Nb2Mo2SSe7 in P3m1, trigonal
functional: PBE
calculated bandgap energy: 0.0 eV

MgZnTe2 in P-4m2, tetragonal, +1% biaxial strain in the (001) plane
functional: PBEsol
mean atomic volume: 31 A^3/atom

InGaSe2, sheet
functional: HSE03
calculated E_g^dir: 2.595 eV

rock-salt CaS in Fm-3m, at 0.5 GPa
functional: PBE
directionally averaged hole effective mass (harmonic mean): 0.503 mₑ

fcc cobalt metal, +1% biaxial strain in the (110) plane
functional: PBE
net magnetization: 1.6 μ_B/atom
measured: unstrained Co (fcc, Fm-3m): saturation moment per atom 1.7 μB (approximate value)

InGaAl2S6 in Cm, monoclinic
functional: r2SCAN
electron effective mass m*: 0.58 mₑ

GeSc2Te4 in I-4m2, tetragonal
functional: r2SCAN
mean atomic volume: 29 A^3/atom

InAlO3 in Pm-3m, cubic, at 6 GPa
functional: revPBE
mean atomic volume: 10 A^3/atom